According to r2SCAN+U, CsMn3O6 (No. 12) has a mean Bader charge on cesium atoms of 0.92 e, a mean Bader charge on manganese atoms of 1.92 e and a mean Bader charge on oxygen atoms of -1.11 e. At the r2SCAN level, cubic hafnium dioxide shows a mean Bader charge on hafnium atoms of 2.77 e and a mean Bader charge on oxygen atoms of -1.39 e. At the r2SCAN level, Ag2CuInSe4 (No. 121) shows a mean Bader charge on silver atoms of 0.38 e, a mean Bader charge on copper atoms of 0.49 e, a mean Bader charge on indium atoms of 1.14 e and a mean Bader charge on selenium atoms of -0.60 e. At the r2SCAN level, Pd4Cu3Te (No. 69) shows a mean Bader charge on palladium atoms of -0.26 e, a mean Bader charge on copper atoms of 0.24 e and a mean Bader charge on tellurium atoms of 0.32 e. At the r2SCAN level, Ti3B3N (No. 63) shows a mean Bader charge on titanium atoms of 1.57 e, a mean Bader charge on boron atoms of -0.94 e and a mean Bader charge on nitrogen atoms of -1.88 e. According to r2SCAN+U+rVV10, RbCu2ZrCl8 (P-1) has a mean Bader charge on rubidium atoms of 0.89 e, a mean Bader charge on copper atoms of 0.83 e, a mean Bader charge on zirconium atoms of 2.45 e and a mean Bader charge on chlorine atoms of -0.62 e. According to r2SCAN, Y3Rh2Al9 (No. 71) has a mean Bader charge on yttrium atoms of 1.55 e, a mean Bader charge on rhodium atoms of -2.76 e and a mean Bader charge on aluminum atoms of 0.10 e. At the r2SCAN level, Sc6Co7Al16 (Fm-3m) shows a mean Bader charge on scandium atoms of 1.39 e, a mean Bader charge on cobalt atoms of -3.69 e and a mean Bader charge on aluminum atoms of 1.10 e. At the r2SCAN level, BaFe2Ga9 (No. 191) shows a mean Bader charge on barium atoms of 1.24 e, a mean Bader charge on iron atoms of -0.40 e and a mean Bader charge on gallium atoms of -0.05 e. At the r2SCAN level, CsTaWO6 (Imma) shows a mean Bader charge on cesium atoms of 0.92 e, a mean Bader charge on tantalum atoms of 3.07 e, a mean Bader charge on tungsten atoms of 3.20 e and a mean Bader charge on oxygen atoms of -1.20 e. At the r2SCAN+rVV10 level, Ac2RhCl (No. 166) shows a mean Bader charge on actinium atoms of 1.52 e, a mean Bader charge on rhodium atoms of -2.11 e and a mean Bader charge on chlorine atoms of -0.92 e. At the r2SCAN+rVV10 level, TiNbS4 (P2/m) shows a mean Bader charge on titanium atoms of 1.80 e, a mean Bader charge on niobium atoms of 1.91 e and a mean Bader charge on sulfur atoms of -0.93 e.